DFT results

According to RPBE, diffusion of the pair of substitutional P and a vacancy on Al sites along the Σ5 (310)[001] symmetric tilt grain boundary in CsCl-type RhAl (remark: not checked against measurements) has a segregation energy from the same defect in bulk RhAl (negative if bound) of -1.35 eV.